{"formula": "m-Hf0.5Zr0.5O2 (100) slab in vacuum (P21/c, 6 cation layers)", "case": "Hf and Zr in alternate planes, with 2 HF taken up on each face per 27 Å² cell", "xc": "r2SCAN+rVV10", "remark": "not checked against measurements", "cation layer 1–2 spacing (surface layer = 1, avg. of both sides) [Å]": 2.257, "cation layer 2–3 spacing (surface layer = 1, avg. of both sides) [Å]": 2.790, "cation layer 3–4 spacing (surface layer = 1, avg. of both sides) [Å]": 2.251}
{"formula": "Pca2_1 ZrO2 (100) slab in vacuum (6 cation layers)", "case": "polar axis c, in-plane lattice relaxed, with areas as cut, bare", "xc": "r2SCAN+rVV10", "remark": "not checked against measurements; the film left that phase as it relaxed, and what it became depends on the search", "cation layer 1–2 spacing (surface layer = 1, avg. of both sides) [Å]": 2.475, "cation layer 2–3 spacing (surface layer = 1, avg. of both sides) [Å]": 2.754, "cation layer 3–4 spacing (surface layer = 1, avg. of both sides) [Å]": 2.464}